First-principles data

Th3Si2 [P4/mbm, No. 127] by r²SCAN -> width of hyperbolic range 0.00 eV, mean interband ε2 from 800 to 2500 nm 51
InNb5 [Cmmm, No. 65] by r²SCAN -> width of hyperbolic range 0.00 eV, mean interband ε2 from 800 to 2500 nm 53